First-principles data

Calculations on F on O's site next to N on O's site in anatase TiO2 in I41/amd (charge +1, spin 1/2, about Cs symmetry, nucleus: Ti with 4 O at 1.85 to 1.93 Å, 1 N at 2.00 Å and 1 F at 2.26 Å, 2.0 Å from the atom with the most spin) with r2SCAN on HSE06 geometries (remark: this charge is never the stable one; in a test radical the isotropic part was over 25% off the all-electron value) yield an isotropic hyperfine parameter a for ⁴⁷Ti of 7.49 MHz and an A_dip(⁴⁷Ti) (A∥ = A_iso + 2A_dip) of 0.25 MHz.